Calculated properties

| crystal | space group | case | theory | E_form of ionized P at the CBM [eV] |
|---|---|---|---|---|
| Zn₄Ba₄Ge₁₉ | R3c | P_Ge | derived from HSE06, and from a hydrogen-like model (on r2SCAN's band mass), and from the study of a defect (r2SCAN, against HSE06's band edges) | 0.49 |